DFT results

With DFT-HSE06, we obtain for corundum (aluminium oxide) (temperature: 300) a lattice thermal conductivity along c at 300 K by the Boltzmann equation in HSE06 of 38.08 W/(m K). In the lab, Al2O3 (R-3c) shows a thermal conductivity of 33 W/(m K) (α, corundum, single crystal, along c, undoped).

With DFT-HSE06, we obtain for monoclinic Cu2CdIn2Se5 (Cm) (temperature: 300) a lattice thermal conductivity along c at 300 K by the Boltzmann equation in HSE06 of 4.24 W/(m K).

With DFT-HSE06, we obtain for orthorhombic Cu2SnSe2S (Cmc21) (temperature: 300) a lattice thermal conductivity along c at 300 K by the Boltzmann equation in HSE06 of 5.68 W/(m K).

With DFT-HSE06, we obtain for orthorhombic Ga3AlN4 (Pmn21) (temperature: 300, grain: 50) a lattice thermal conductivity along c at 300 K by the Boltzmann equation in HSE06 of 138.61 W/(m K) and a share of the lattice thermal conductivity in HSE06 at 300 K that is left in grains of 50 nm of 13.3 %.